compound, case, functional, shortest Ni–O(carboxyl) bond length [Å], largest distance from Ni to a coordinated carboxyl O atom [Å], bond length from Ni to the ligand's alcohol OH [Å], r_min(Ni–O_water) [Å], longest Ni–O(H2O) bond [Å]
water-solvated [Ni(C6H6O7)(H2O)3] complex, "octahedral, triplet, ligand bound by 1 alcohol OH and 2 carboxyl O, protonated at carboxyl O and coordinated alcohol O; ligand, in any protonation state: citrate", B3LYP-D4/C-PCM with no outer waters, 2.018, 2.038, 2.086, 2.098, 2.106